First-principles data

Task: estimate the HSE06 result for TiMo2Mn (F-43m).
Answer: DOS near E$_{F}$ (about ±0.2 eV) 0.700 states/eV per atom

Task: estimate the PET-OMat-S (machine-learned potential) result for RbYbSe$_{2}$ (P6$_{3}$/mmc) (on the lattice of KYbSe2).
Answer: Hill-averaged shear modulus G$_{H}$ 26.60 GPa, E$_{VRH}$ 66.99 GPa, elastic modulus C$_{11}$ 78.77 GPa, elastic modulus C$_{12}$ 29.36 GPa, elastic modulus C$_{13}$ 30.29 GPa and elastic modulus C$_{33}$ 79.83 GPa

Q: What does MACE-MPA-0 (machine-learned potential) give for TaRuFeAl (F-43m)?
A: The Hill-averaged shear modulus G$_{H}$ is 126.0 GPa, the E$_{VRH}$ is 326.1 GPa, the elastic modulus C$_{11}$ is 429.6 GPa, the elastic modulus C$_{12}$ is 181.7 GPa, the elastic modulus C$_{44}$ is 127.3 GPa and the ν (Hill average) is 0.294.

Task: estimate the r2SCAN result for SrGe2Te3 (P-3m1).
Answer: electron effective mass m* 0.22 m₀

Task: estimate the GW (G₀W₀@PBE) result for Mg$_{2}$ZnHg$_{3}$O$_{6}$ (C2/m).
Answer: calculated E$_{gap}$ 2.6 eV

Task: estimate the EAM (force field) result for Ni$_{3}$Cu$_{7}$ (C2/m).
Answer: V/N 12 A^3/atom

Task: estimate the PBEsol result for HgAlInS$_{2}$Te$_{2}$ (C2).
Answer: V/N 28 A^3/atom

Task: estimate the PBEsol result for CuHg$_{2}$GaSe$_{4}$ (Ama2).
Answer: energy relative to the I-4 ordering 9.593 meV per atom

Task: estimate the rVV10 result for C$_{2}$H$_{6}$Hg (P2$_{1}$/c) (remark: doubtful).
Answer: reciprocal of the direction-averaged inverse hole effective mass 2.469 m₀

Q: What does HISS+SOC give for SnHg$_{4}$SeTe$_{4}$ (Imm2)?
A: The V/N is 35 A^3/atom.

Q: What does r2SCAN give for CoAuCuBi$_{3}$ (P-3m1) (-2.4% biaxial strain in the (11-20) plane, other dimensions held)?
A: The mean NN distance is 2.636 Å, the distance from cobalt to the closest atom in its first coordination shell is 2.484 Å and the longest Co bond length in the first coordination shell is 2.742 Å.

Q: What does BLYP give for In$_{2}$Ti$_{2}$O$_{7}$ (C2/m) (+1% biaxial strain in the (001) plane)?
A: The calculated direct gap E$_{g}$,dir is 3.228 eV.

Task: estimate the LDA result for ZrSi$_{6}$C$_{3}$Ge$_{4}$ (Imm2) (remark: doubtful: it includes the strain energy of another functional's geometry).
Answer: formation energy 0.2 eV per atom

Q: What does HSE06 give for Ni5LiP (P4/mmm) (+3% uniaxial strain along [110]) (remark: doubtful: the cells may be in different spin or electronic states, so their differences needn't come from the stated change)?
A: The V/N is 11 A^3/atom.

Task: estimate the PBEsol result for a sheet of Mo2S3Te.
Answer: electron effective mass m* 0.60 m₀

Q: What does OFR2 give for SrCaAu$_{2}$Ga$_{2}$ (P-3m1) (-1% uniaxial strain along [0001]) (remark: doubtful: the k-mesh, or the interpolation on it, may be too coarse)?
A: The DOS near E$_{F}$ (about ±0.2 eV) is 0.548 states/eV per atom.

Q: What does SCAN+rVV10 give for MoSn$_{2}$Se$_{3}$Te$_{3}$ (P3m1)?
A: The DOS near E$_{F}$ (about ±0.2 eV) is 0.291 states/eV per atom.

Q: What does HSE06+D3(BJ) give for C10H12As2O8S2 (P-1) (remark: doubtful: the cell isn't fully relaxed)?
A: The formation energy is -0.4 eV per atom.

Q: What does GAM give for SrPbW2O8 (I-4)?
A: The reciprocal of the direction-averaged inverse hole effective mass is 3.697 m₀.

Q: What does PBEsol give for Ni$_{2}$AuCuSn$_{4}$ (P-3m1)?
A: The bulk modulus is 112 GPa.

Task: estimate the PET-OMAD-S+D3(BJ) (machine-learned potential) result for WSeS (C2/m).
Answer: V/N 18 A^3/atom

Q: What does LDA give for As2Br2MoW (#156)?
A: The electron effective mass m* is 0.40 m₀.

Task: estimate the PET-OMAD-S (machine-learned potential) result for InGaAl8As4P6 (Pm, monoclinic).
Answer: V/N 22 A^3/atom

Task: estimate the HSE06+BSE result for BaGa$_{2}$In$_{2}$O$_{7}$ (R32).
Answer: ground-state direct-exciton binding energy 0.752 eV

Task: estimate the HSE12s result for W$_{2}$TiMoS$_{8}$ (P3m1) (remark: doubtful: the gap is so narrow that the bands may be crossed or inverted).
Answer: calculated direct gap E$_{g}$,dir 1.629 eV

Task: estimate the r2SCAN result for Mg$_{2}$NiCu (Fm-3m).
Answer: a 6.135 Å, mass density 4.916 g cm⁻³ and mean NN distance 2.656 Å

Task: estimate the HSE06 result for Rb$_{2}$GeBr$_{3}$Cl$_{2}$I (Cm) (Cm order with 50% unlike pairs).
Answer: median energy of optical excitations 8.178 eV

Task: estimate the PBEsol result for PtCo$_{3}$Pd (Imm2).
Answer: V/N 12 A^3/atom

Task: estimate the PBEsol result for MoCrSb4 (Cm).
Answer: magnetic moment 0.0 μ_B/atom

Q: What does LDA give for AgInSn (F-43m)?
A: The DOS near E$_{F}$ (about ±0.2 eV) is 0.354 states/eV per atom, the Fermi-surface average of v$_{F}$ is 9.746 10⁵ m/s, the elastic modulus C$_{11}$ is 62.82 GPa, the elastic modulus C$_{12}$ is 64.71 GPa and the elastic modulus C$_{44}$ is 0.62 GPa.

Task: estimate the r2SCAN+D3(BJ)+SOC result for HfV$_{2}$SSe$_{5}$ (P3m1).
Answer: magnetic moment 0.2 μ_B/atom

Q: What does PET-OMat-S (machine-learned potential) give for Be3HgZn3S7 (R3m) (remark: without LO-TO splitting)?
A: The highest phonon wavenumber at q = 0 (without LO–TO splitting) is 612 cm^-1.